Calculated properties

[r2SCAN] Ag₉Ca₂Sn [#166]: average Ca Bader charge = 1.39 e, average Ag Bader charge = -0.30 e, average Sn Bader charge = -0.06 e
[r²SCAN+rVV10] AcKSSe [#160]: average K Bader charge = 0.81 e, average Ac Bader charge = 2.03 e, average Se Bader charge = -1.40 e, average S Bader charge = -1.44 e
[r2SCAN] Ga₉La₁₁Pt₄ [#65]: average La Bader charge = 1.30 e, average Pt Bader charge = -1.55 e, average Ga Bader charge = -0.90 e
[r2SCAN] Ca₂Pd₃RhSn₄ [#115]: average Ca Bader charge = 1.45 e, average Rh Bader charge = -0.77 e, average Pd Bader charge = -0.94 e, average Sn Bader charge = 0.17 e
[r2SCAN] Zr2AlSi2 [Immm]: average Zr Bader charge = 1.35 e, average Al Bader charge = 1.16 e, average Si Bader charge = -1.93 e
[r²SCAN+rVV10] I₃OPa [#12]: average Pa Bader charge = 2.51 e, average O Bader charge = -1.22 e, average I Bader charge = -0.43 e
[r²SCAN+rVV10] AcLi₂Te₄Y [#10]: average Li Bader charge = 0.91 e, average Y Bader charge = 1.88 e, average Ac Bader charge = 1.88 e, average Te Bader charge = -1.39 e
[r²SCAN+rVV10] BiBr₆SnTl [#102]: average Tl Bader charge = 0.70 e, average Bi Bader charge = 1.53 e, average Sn Bader charge = 1.23 e, average Br Bader charge = -0.58 e
[r2SCAN] Cs2Na(CO3)2 [R-3m]: average Cs Bader charge = 0.89 e, average Na Bader charge = 0.92 e, average C Bader charge = 2.37 e, average O Bader charge = -1.24 e
[r2SCAN] Zr6ZnGa2 [P-62m]: average Zr Bader charge = 0.89 e, average Zn Bader charge = -1.83 e, average Ga Bader charge = -1.75 e
[r2SCAN] Ni₁₂SbTi₃ [#123]: average Ti Bader charge = 1.46 e, average Ni Bader charge = -0.39 e, average Sb Bader charge = 0.28 e
[r2SCAN] InPd₅Sc₂ [#55]: average Sc Bader charge = 1.66 e, average Pd Bader charge = -0.73 e, average In Bader charge = 0.34 e
[r2SCAN] Al₂Ca₅N₈Si₂ [#60]: average Ca Bader charge = 1.48 e, average Al Bader charge = 2.47 e, average Si Bader charge = 3.11 e, average N Bader charge = -2.32 e
[r2SCAN] AlB₂Rh₅Zr₂ [#127]: average Zr Bader charge = 1.75 e, average Rh Bader charge = -0.97 e, average Al Bader charge = 1.78 e, average B Bader charge = -0.21 e
[r²SCAN+rVV10] C₇H₉NOS [#14]: average C Bader charge = -0.05 e, average H Bader charge = 0.14 e, average O Bader charge = -1.35 e, average N Bader charge = -1.40 e, average S Bader charge = 1.82 e
[r2SCAN] As₃Ca₃Ni₂ [#63]: average Ca Bader charge = 1.37 e, average Ni Bader charge = -0.28 e, average As Bader charge = -1.18 e
[r2SCAN] BaCaZr2O6 [Cmmm]: average Ba Bader charge = 1.56 e, average Ca Bader charge = 1.66 e, average Zr Bader charge = 2.65 e, average O Bader charge = -1.42 e
[r2SCAN] Ag₂Ca₃Ga₉ [#71]: average Ca Bader charge = 1.36 e, average Ag Bader charge = -0.44 e, average Ga Bader charge = -0.36 e
[r2SCAN] PdRhSn₂Sr [#129]: average Sr Bader charge = 1.42 e, average Rh Bader charge = -1.09 e, average Pd Bader charge = -0.78 e, average Sn Bader charge = 0.22 e
[r2SCAN] AsGaO₆Yb₂ [#12]: average Yb Bader charge = 1.84 e, average Ga Bader charge = 1.94 e, average As Bader charge = 2.41 e, average O Bader charge = -1.34 e
[r2SCAN] AlCaSi [#194]: average Ca Bader charge = 1.35 e, average Al Bader charge = 1.15 e, average Si Bader charge = -2.50 e
[r2SCAN] Mo₂V₅W₅ [#12]: average V Bader charge = 0.70 e, average W Bader charge = -0.60 e, average Mo Bader charge = -0.25 e
[r2SCAN] Ho(SeO3)F [P21/c]: average Ho Bader charge = 2.32 e, average Se Bader charge = 2.12 e, average O Bader charge = -1.21 e, average F Bader charge = -0.80 e
[r²SCAN+rVV10] KMoRbSe₄ [#11]: average Rb Bader charge = 0.83 e, average K Bader charge = 0.82 e, average Mo Bader charge = 1.31 e, average Se Bader charge = -0.74 e